B2GP-PLYP-D3(BJ)//ωB97X-D3(BJ) run on gas-phase dissociative electron attachment e⁻ + Ag(allyl) → Ag⁻ + allyl (remark: not checked against measurements) finished: thermochemical reaction threshold ΔE(0 K) = 0.15 eV
r2SCAN+rVV10 run on H-covered (000-1) face of 4H-SiC, reaction AlCH3(g) + H* → AlH(CH3)* (insertion in a surface bond) at a surface C atom, surface supercell of 0.98 nm² (remark: not checked against measurements) finished: adsorption energy before reaction (negative if bound) = -0.26 eV, reaction energy ΔE, separated reactants → product = -1.88 eV